PET-OMat-S (machine-learned potential) gives Ni$_{3}$Pt$_{5}$GeSi$_{7}$ (Pm, no. 6) a V/N of 14 Å3/atom.
r²SCAN predicts that Sb$_{Zn}$ in CuZnSTe (R3m, no. 160) (14.3% Sb doping) has a unit-cell edge length a of 3.966 Å, a c of 20.11 Å, an average of the 3 shortest interatomic distances from the doping site of 2.659 Å and a change in average atomic volume of 3.369 %.
HSE06@PBE predicts that the Rb$_{5}$H$_{4}$Cl(001) surface (I4/mmm, no. 139) (thickness t = 6.2 Å) has a calculated E$_{g}$ of 3.7 eV.
SevenNet-l3i5 (machine-learned potential) predicts that Cu$_{Li}^{0}$ in LiAuCuIn (F$\bar{4}$3m, no. 216) (32-atom cell, μ$_{i}$ = μ$_{i}$(pure element)) has a formation energy E$_{f}$ of 0.9 eV.